Calculated properties

w-GaN:Gd with Gd at 8.33% of cation sites, (0001) film at +1% biaxial strain, one quasi-random Ga44Gd4N48 cell by r2SCAN+rVV10 (remark: not checked against measurements) → longitudinal sound velocity v33^D 7.28 km s⁻¹
AlN (wurtzite), Ga content 12.5% and Y content 12.5% of cation sites, stress-free, one quasi-random Al36Ga6Y6N48 cell by r2SCAN+rVV10 → longitudinal sound velocity v33^D 9.17 km s⁻¹
w-GaN:Lu with Lu at 16.7% of cation sites, (0001) film at +3% biaxial strain, one quasi-random Ga40Lu8N48 cell by PBEsol (remark: not checked against measurements) → longitudinal sound velocity v33^D 6.24 km s⁻¹
GaN (wurtzite), Be content 12.5% and Ti content 12.5% of cation sites, stress-free, one quasi-random Ga36Be6Ti6N48 cell by HSE06 (remark: not checked against measurements) → longitudinal sound velocity v33^D 7.83 km s⁻¹
yttrium-doped wurtzite AlN, 16.7% of cation sites, column-ordered along the c direction, stress-free, Al40Y8N48 cell by PBEsol → longitudinal sound velocity v33^D 9.35 km s⁻¹
w-Al0.75Sc0.25N:La with La at 8.33% of cation sites, (0001) film at 0% biaxial strain, one quasi-random Al32Sc12La4N48 cell by LDA (remark: not checked against measurements) → longitudinal sound velocity v33^D 8.28 km s⁻¹
wurtzite ZnO with Ca on 4.17% of the cation sites, stress-free, one quasi-random Zn46Ca2O48 cell by r2SCAN (remark: not checked against measurements) → longitudinal sound velocity v33^D 6.36 km s⁻¹
w-AlN:Sc with Sc at 25% of cation sites, (0001) film at +2% biaxial strain, one quasi-random Al36Sc12N48 cell by r2SCAN (remark: not checked against measurements) → longitudinal sound velocity v33^D 9.02 km s⁻¹
GaN (wurtzite), Mg content 8.33% and Zr content 8.33% of cation sites, (0001) film at -2% biaxial strain, one quasi-random Ga40Mg4Zr4N48 cell by r2SCAN (remark: not checked against measurements) → longitudinal sound velocity v33^D 7.86 km s⁻¹
wurtzite Zn0.67Mg0.33O with Al on 8.33% of the cation sites and compensating vacancies on 4.17% of the cation sites, stress-free, one quasi-random Zn26Mg16Al4O48 cell by r2SCAN (remark: not checked against measurements) → longitudinal sound velocity v33^D 6.55 km s⁻¹
wurtzite Al0.75Sc0.25N with Si on 2.08% of the cation sites and C on 2.08% of the anion sites, stress-free, one quasi-random Al35Sc12SiCN47 cell by HSE06 → longitudinal sound velocity v33^D 9.35 km s⁻¹
GaN (wurtzite), Ca content 4.17% and Ta content 2.08% of cation sites, stress-free, one quasi-random Ga45Ca2TaN48 cell by PBEsol (remark: not checked against measurements) → longitudinal sound velocity v33^D 7.53 km s⁻¹